Calculated properties

formula; space group; case; theory; remark; result
ordered BaZr0.5Ti0.5O3; P4mm, #99; (001)-plane biaxial strain: -1%; PBE; doubtful; harmonic mean of the directional hole effective masses 1.271 m₀
Pb3SSeTe; P3m1, #156; -; r2SCAN; doubtful; harmonic mean of the directional hole effective masses 0.139 m₀
ordered MgS0.625Se0.375; P3m1, #156; -; PBEsol; -; harmonic mean of the directional hole effective masses 0.741 m₀
Nb2ZnCdS7; C2, #5; (001)-plane biaxial strain: +0.75%; optB88-vdW; -; harmonic mean of the directional hole effective masses 0.525 m₀
PtHfS4; P2/m, #10; (001)-plane biaxial strain: +1.6%; optB88-vdW; -; "harmonic mean of the directional hole effective masses 0.588 m₀; strain-induced change in total energy 3.435 meV atom⁻¹; mean biaxial stress (tension positive) 1.633 GPa"
ordered Ge0.25Si0.75O2; C2/m, #12; (100)-plane biaxial strain: +1.5%; LDA; -; harmonic mean of the directional hole effective masses 1.281 m₀
AlGaInN3; P3m1, #156; (0001)-plane biaxial strain: -0.75%; PBE; doubtful; harmonic mean of the directional hole effective masses 0.376 m₀
WPbLi2O6; P4/m, #83; -; PBE; doubtful: the gap is so narrow that the bands may be inverted; harmonic mean of the directional hole effective masses 1.847 m₀